Calculated properties

| Compound | Space group | Theory | Result |
|---|---|---|---|
| Ti4Ni15O24 | P-3m1 | r²SCAN+U | free path beyond which half of the heat is carried at 300 K by the Boltzmann equation in r2SCAN+U 137.0 nm; share of the heat-carrying phonons' scattering that is by four-phonon collisions at 300 K by the Boltzmann equation in r2SCAN+U 3.1 %; rise in the lattice thermal conductivity in r2SCAN+U at 300 K with one isotope of each element 2.5 % |
| Li4NiAs2O8 | P21/c | r²SCAN+U | free path beyond which half of the heat is carried at 300 K by the Boltzmann equation in r2SCAN+U 25.6 nm; share of the heat-carrying phonons' scattering that is by four-phonon collisions at 300 K by the Boltzmann equation in r2SCAN+U 7.0 % |